Calculated properties

SnSi2Ge3 (P3m1), neutral Si-on-Ge antisite (next to 3 Si and 1 Sn), 24-atom cell, from the pure elements / r2SCAN+rVV10 (remark: doubtful: it includes the strain energy of another functional's geometry) / defect formation enthalpy ΔHf 0.12 eV